Calculated properties

HSE06+D3(BJ) run on C12H12N2Te2 (space group P-1) (remark: doubtful) finished: directionally averaged hole effective mass (harmonic mean) = 1.277 m₀
MGGAC run on Ca2HgO2Cl2 (space group C2/m) (remark: doubtful) finished: directionally averaged hole effective mass (harmonic mean) = 2.436 m₀
DFT-PBEsol run on Ag2TaPO6 (space group C2/m) (remark: doubtful) finished: directionally averaged hole effective mass (harmonic mean) = 6.623 m₀
DFT-PBEsol run on NiAs-type MgTe (space group P63/mmc), -1% uniaxial strain along [1-100] finished: directionally averaged hole effective mass (harmonic mean) = 0.337 m₀, strain-induced change in total energy = 0.509 meV/atom, uniaxial tensile stress (negative in compression) = -0.623 GPa
optB88-vdW run on Pb4MgS2Se3 (space group R-3m) finished: directionally averaged hole effective mass (harmonic mean) = 0.165 m₀
HLE16 run on polar orthorhombic HfO2 (space group Pca2_1), uniaxial strain ε = -0.75% along [001] finished: directionally averaged hole effective mass (harmonic mean) = 2.100 m₀
r2SCAN+D3(BJ) run on C22H18O2 (space group P-1), at a pressure of 2 GPa (remark: doubtful) finished: directionally averaged hole effective mass (harmonic mean) = 3.241 m₀
r2SCAN+rVV10 run on C16H12Se2 (space group P2_1/c) finished: directionally averaged hole effective mass (harmonic mean) = 4.098 m₀
DFT-PBEsol run on cesium zinc bismuth bromide CsZnBiBr6 (space group P-31c) finished: directionally averaged hole effective mass (harmonic mean) = 3.480 m₀
DFT-r2SCAN run on magnesium zinc sulfide MgZn5S6 (space group C222), ε = -3% along [001], all other strain components zero finished: directionally averaged hole effective mass (harmonic mean) = 0.506 m₀, median energy of optical excitations = 7.021 eV, strain-induced change in total energy = 6.346 meV/atom, uniaxial tensile stress (negative in compression) = -3.210 GPa
r2SCAN+D4 run on C16H6S6 (space group C2/c) finished: directionally averaged hole effective mass (harmonic mean) = 1.323 m₀
PBEsol+D3(BJ) run on TeAsI (space group P21/m), +1.2% biaxial strain in the (100) plane finished: directionally averaged hole effective mass (harmonic mean) = 0.733 m₀
MS0 run on GaAlBAs3 (space group Cm) finished: directionally averaged hole effective mass (harmonic mean) = 0.213 m₀
DFT-r2SCAN run on Y2SeH4 (space group R-3m) finished: directionally averaged hole effective mass (harmonic mean) = 0.150 m₀
r2SCAN+rVV10 run on perovskite YCrO3, ε = +1.6% along [100], all other strain components zero (remark: not the ground state) finished: directionally averaged hole effective mass (harmonic mean) = 2.728 m₀, maximum spin magnetic moment on a single atom = 2.831 μB; vs observed: unstrained YCrO3 (Pnma): ordered moment 2.96 μB (for Cr, 4.2 K)
DFT-PBEsol run on rubidium silver zirconium selenide Rb2Ag2ZrSe4 (space group C222) finished: directionally averaged hole effective mass (harmonic mean) = 0.946 m₀, median energy of optical excitations = 4.730 eV
DFT (LDA) run on cesium sodium vanadium selenide CsNa2VSe4 (space group I-42m) finished: directionally averaged hole effective mass (harmonic mean) = 1.065 m₀
mBJ+SOC run on lithium tantalum oxide LiTaO3 (space group Pm-3m) (remark: doubtful) finished: directionally averaged hole effective mass (harmonic mean) = 1.832 m₀
r2SCAN+SOC run on WO3 (space group Pbcn), at 8 GPa (remark: doubtful: the result may have an error that comes from the set-up or the analysis) finished: directionally averaged hole effective mass (harmonic mean) = 2.096 m₀
r2SCAN+rVV10 run on HfPt2Se5Te (space group Cm) finished: directionally averaged hole effective mass (harmonic mean) = 0.706 m₀
GLLB-SC run on ordered Al1.5Ga0.5Se3 (space group Cm), (001) plane strained biaxially by -1.5% finished: directionally averaged hole effective mass (harmonic mean) = 0.507 m₀
DFT-PBEsol run on Ga8P7Sb (space group I-42m), -0.8% biaxial strain in the (001) plane finished: directionally averaged hole effective mass (harmonic mean) = 0.192 m₀, strain-induced change in total energy = 1.248 meV/atom, average of the two in-plane principal stresses (tension taken as positive) = -1.076 GPa
r2SCAN+rVV10 run on ordered In0.25Ga0.75P (space group P3m1), (10-10) plane strained biaxially by -1% finished: directionally averaged hole effective mass (harmonic mean) = 0.314 m₀, strain-induced change in total energy = 2.613 meV/atom, average of the two in-plane principal stresses (tension taken as positive) = -1.859 GPa
MS2 run on Rb6OSe2 (space group P-3m1) (remark: doubtful) finished: directionally averaged hole effective mass (harmonic mean) = 2.500 m₀
r2SCAN+D3(BJ) run on β-V2O5, (001) plane strained biaxially by +1% finished: directionally averaged hole effective mass (harmonic mean) = 2.227 m₀, strain-induced change in total energy = 1.741 meV/atom, average of the two in-plane principal stresses (tension taken as positive) = 2.717 GPa
DFT-PBEsol run on indium manganese gallium chloride InMnGaCl6 (space group P312) finished: directionally averaged hole effective mass (harmonic mean) = 0.941 m₀, maximum spin magnetic moment on a single atom = 4.382 μB, MCA energy (positive for easy-axis anisotropy) = 0.006 meV/atom, uniaxial magnetocrystalline anisotropy constant Ku (positive for easy axis) = 0.034 MJ/m³, M_orb for the most magnetic atomic species = 0.004 μB
DFT (LDA) run on Ga4Al2P3As3 (space group Pm), +3.6% uniaxial strain along [100] finished: directionally averaged hole effective mass (harmonic mean) = 0.148 m₀
r2SCAN+rVV10 run on AlBN2 (space group Pmm2), at a pressure of 4 GPa finished: directionally averaged hole effective mass (harmonic mean) = 1.211 m₀
DFT-r2SCAN run on gallium aluminum arsenide GaAl2As3 (space group P3m1), (0001) plane strained biaxially by +2.4% finished: directionally averaged hole effective mass (harmonic mean) = 0.211 m₀, strain-induced change in total energy = 13.41 meV/atom, average of the two in-plane principal stresses (tension taken as positive) = 3.796 GPa
DFT-PBEsol run on LaCdPS (space group R-3m), +5.4% shear strain between [0001] and [1-100] finished: directionally averaged hole effective mass (harmonic mean) = 0.579 m₀, strain-induced change in total energy = 6.828 meV/atom, τ = 1.696 GPa
DFT-HSE06 run on KNiSbBr2Cl4 (space group C2) finished: directionally averaged hole effective mass (harmonic mean) = 3.232 m₀, maximum spin magnetic moment on a single atom = 1.700 μB
DFT-r2SCAN run on ZrSiC2 (space group P3m1) finished: directionally averaged hole effective mass (harmonic mean) = 0.344 m₀